Calculated properties

At the scalar-relativistic r²SCAN level, a free pair of neutral nitrogen and rubidium atoms (lowest electronic state found, classical scattering by the repulsive part of the potential, N striking Rb at rest, by laboratory energy) (remark: not checked against measurements) shows a nuclear stopping cross section (at 116 eV) of 72.5 eV Å², a nuclear stopping cross section (at 349 eV) of 129 eV Å², a nuclear stopping cross section (at 1164 eV) of 198 eV Å² and a nuclear stopping cross section (at 3492 eV) of 259 eV Å².
At the optB86b-vdW level, a bilayer of α-In2Se3 (fourfold side up) on α-In2Se3 (fourfold side down) in AbBcA BaCcB stacking (at +2% biaxial strain, sites lettered from the bottom, anions in capitals) (remark: not checked against measurements; sensitive to the choice of valence shells) shows an interlayer spacing between the facing atomic planes of 2.876 Å.
According to detailed balance with unit sticking on rev-vdW-DF2, surface-bound MoCl3 on silicon-terminated Mo3Si(110) (remark: this method missed its lab check on binding energies) has a log10 of the desorption rate constant in s⁻¹ (200 °C) of -25.8, a log10 of the desorption rate constant in s⁻¹ (300 °C) of -18.1 and a log10 of the desorption rate constant in s⁻¹ (400 °C) of -12.8.
At the optB88-vdW//rev-vdW-DF2 level, the decomposition of adsorbed BOC(CH3)(CHC(CH3)(O)) to adsorbed acetylacetonate and adsorbed atomic boron on the (10-11) surface of ruthenium (acac: acetylacetonate) (remark: not checked against measurements) shows a reaction energy (each species adsorbed separately) of -0.03 eV.
At the PBE0-D3(BJ)//ωB97X-D3(BJ) level, the gas-phase ion-pair formation e⁻ + ZnMe(NiPr2) → Zn(NiPr2)⁺ + CH3⁻ + e⁻ (remark: not checked against measurements; a ground state's spin is unsure) shows a thermochemical threshold energy at 0 K of 10.07 eV.
At the r²SCAN with semicore states level, an In atom (bonded to 5 O at 2.07 to 2.27 Å) in amorphous InGaZnO4 of low density (5.53 g/cm³) (defect-free, quenched sample 8) (remark: such values missed their lab check, which had only other elements; a learned potential made the glass) shows a quadrupole coupling C_Q of ¹¹⁵In of 192 MHz.
At the HSE06-D3(BJ)//r²SCAN+rVV10 level, the reaction N-H* + Ru(EtCp)2 → N-Ru(EtCp)* + EtCpH (Ru(EtCp)2 = bis(ethylcyclopentadienyl)ruthenium) at a full inhibitor layer of hexafluoroacetylacetone (enol) (bound by Hhfac + NH2* → C5HO2F6* + NH3; 1.7 per nm²) on NH2/NH-terminated amorphous Si3N4 (4.3 NH2/nm², 4.3 NH/nm²) (1.16 nm² cell) (remark: not checked against measurements; its edge-sharing tetrahedra may be unusually reactive; one patch of a glass that a learned potential made; the slab has a lower form) shows a transition-state energy (relative to the separated reactants) of 2.89 eV, an activation barrier (from the adsorbed state) of 3.47 eV, a shift of the transition-state energy by the inhibitor (inhibited less uninhibited surface, each at its best site) of 1.21 eV, a reaction energy (from the separated reactants to the adsorbed products) of 2.33 eV and a reaction energy (from the separated reactants to the separated products) of 3.46 eV.
At the r²SCAN+rVV10 level, pyrrole adsorbed on bare Cu2O(111) (coverage 0.81 per nm², intact) (remark: the surface is metastable, as it has a lower form) shows a net Bader charge on the adsorbate of 0.12 e and a vacuum level shift on adsorption of -0.76 eV.
According to r²SCAN ΔSCF on r²SCAN+rVV10 geometries, an In atom (in C2H6In; bonded to 2 C, and to Ge of the surface) of reacted InMe3 (split into C2H6In (on Ge) and CH3 (on Ge)) on bare Ge(100), with buckled dimers (p(2×2)) (coverage 0.78 per nm²) (remark: not checked against measurements; other products may be lower) has a core-level In 3d5/2 binding-energy shift (relative to In bonded to 3 C in gaseous InMe3) of -1.23 eV, an initial-state part of the In 3d5/2 shift (relative to In bonded to 3 C in gaseous InMe3) of 1.11 eV and a final-state (screening) part of the In 3d5/2 shift (relative to In bonded to 3 C in gaseous InMe3) of -2.34 eV.
According to DFT-r2SCAN, a single C atom inserted into amorphous WSi2 (in one cell, at the highest saddle of the easiest endless path, with nearby atoms Si 1.84, W 1.97, W 2.18, W 2.45 Å away) (remark: a learned potential made the glass; no mode is imaginary here, as the unstable one also moves the host) has a vibrational frequency of C in the fixed host (lowest of three modes) of 250 cm⁻¹, a vibrational frequency of C in the fixed host (middle of three modes) of 423 cm⁻¹ and a vibrational frequency of C in the fixed host (highest of three modes) of 853 cm⁻¹.
According to HSE06 on r²SCAN geometries, an O atom (bonded to 1 In, 1 Ga and 1 Zn at 1.80 to 2.08 Å) in amorphous In-Ga-Zn oxide (In:Ga:Zn = 2:2:1) (defect-free, quenched sample 8) (remark: such values missed their lab check; a learned potential made the glass) has a quadrupole coupling C_Q of ¹⁷O of 5.23 MHz.
According to PBEsol with a finer k-mesh on r²SCAN+rVV10 geometries, a w-Al0.67Sc0.33N(0001) capacitor (Pt(111) electrodes, shorted, V = 0) (8 cation planes thick, ordered alloy with zigzag chains of the rarer cation, fcc Pt strained to fit the film, abrupt single-domain model, with Si in place of all the outermost cations at its top interface, polarized away from the top interface) (remark: the same calculation in HSE06 missed its lab check) has an electron barrier (interface that the polarization points away from) of 1.43 eV, an electron barrier (interface that the polarization points toward) of 1.77 eV, a hole barrier (interface that the polarization points away from) of 1.27 eV and a hole barrier (interface that the polarization points toward) of 0.93 eV.